Simulation summary

Compound	Space group	Case	Method	Remark	Result
SrPtO₃	Cmcm	-	r2SCAN meta-GGA	-	volume 12.5 Å³/atom
CsRb₃P₂Cl₁₀	Pmm2	-	r2SCAN meta-GGA	-	volume 31.4 Å³/atom
FeIrNiGa	F4̄3m	-	optB88-vdW	-	density of states within about 0.2 eV of the Fermi level 1.024 states/eV per atom; mean Fermi velocity 2.163 10⁵ m/s; spin polarisation near the Fermi level -63.66 %; largest spin moment on one atom 2.827 μB
ZrV2CrC4	R3m	-	MACE-MPA-0 (machine-learned potential)	-	formation energy -0.34 eV/atom
Nb3TaTi4	P4/mmm	-	r2SCAN meta-GGA	-	computed band gap 0.00 eV
NbCo₄Pt	F4̄3m	biaxial ε∥ = +1.5%, (001) plane	DFT-LDA	-	density of states within about 0.2 eV of the Fermi level 1.699 states/eV per atom; spin polarisation near the Fermi level -61.88 %; largest spin moment on one atom 0.969 μB; magnetocrystalline anisotropy (positive for an easy axis) 0.142 meV/atom; magnetocrystalline anisotropy per volume (positive for an easy axis) 1.920 MJ/m³; orbital moment of the most magnetic element 0.045 μB
CaHfN₂	Imma	P1̄-ordered	TPSS	doubtful: it includes the strain energy of another functional's geometry	energy relative to the R-3m order 157.0 meV/atom
Hf₂V₃Co	R3̄m	-	DFT (PBEsol)	-	density of states within about 0.2 eV of the Fermi level 0.836 states/eV per atom
MgAu₂SiS₂TeSe	Cc	-	DFT (PBEsol)	-	formation energy -0.27 eV/atom
TaNbGe	P-62m	-	PET-OMat-S (machine-learned potential)	-	formation energy -0.32 eV/atom
BaSrGeS₄	P2₁/m	-	HLE16	doubtful	mean electron effective mass 1.63 m_e
CsHgN₃O₆	R3	biaxial ε∥ = -1.5%, (0001) plane	PBEsol+D3(BJ)	doubtful	hole mass (harmonic mean over directions) 1.254 m_e
Ta₂NbRe₄	C2/m	-	MACE-MPA-0 (machine-learned potential)	-	formation energy -0.16 eV/atom
L12 Ni₃Au	-	-	DFT (PBEsol)	-	volume 12.1 Å³/atom
Sc2Ni6B	Fm-3m	+1.6% uniaxial strain along [110]	r2SCAN meta-GGA	-	volume 11.8 Å³/atom
ZrMo₂Se₈	P3̄m1	-	TPSS	doubtful: it includes the strain energy of another functional's geometry	formation energy -0.26 eV/atom
ordered ZnSe₀.₅Te₀.₅	P3m1	-	PET-OMAD-S (machine-learned potential)	-	bulk modulus 55 GPa
Ba₃RhC₃N₃	P6₃/m	external pressure of 4 GPa	r2SCAN meta-GGA	-	volume 20.2 Å³/atom
Nb₅W₄	I4/mmm	biaxial ε∥ = -0.5%, (001) plane	BLYP	-	density of states within about 0.2 eV of the Fermi level 0.717 states/eV per atom
NiIr₂Se₄	C2/m	-	DFT (PBEsol)	-	volume 17.7 Å³/atom
Fe2Co3Cu3	P-4m2	-2% uniaxial strain along [110]	DFT (PBEsol)	-	mean transverse strain 0.593 %
C₆H₁₄N₄O₆	P2₁/c	biaxial ε∥ = +4.5%, (100) plane	rVV10	-	energy relative to the unstrained cell 2.291 meV/atom; mean in-plane stress, positive in tension 0.864 GPa
ZrFeOs₂B₂	Cmmm	moments aligned ↑↑↓	r2SCAN meta-GGA	-	net magnetic moment 0.13 μB/atom
Sn₂GeSSe₅	P3m1	-	r²SCAN+rVV10	-	elastic constant C33 28.75 GPa; elastic constant C44 9.20 GPa; Poisson's ratio (Hill average) 0.261